Computed values

formula & space group & functional & result \\
\hline
Mn2V3 & P4/mmm & r2SCAN meta-GGA & mean V Bader volume 11.9 Å^3; mean Mn Bader volume 14.7 Å^3 \\
NiPrP & P6_3/mmc & r2SCAN meta-GGA & mean Pr Bader volume 19.5 Å^3; mean Ni Bader volume 15.4 Å^3; mean P Bader volume 21.1 Å^3 \\
RbI2 & I4/mmm & r²SCAN+rVV10 & mean Rb Bader volume 29.7 Å^3; mean I Bader volume 52.1 Å^3 \\
Cu2Zr3 & P4/mmm & r2SCAN meta-GGA & mean Zr Bader volume 18.2 Å^3; mean Cu Bader volume 19.1 Å^3 \\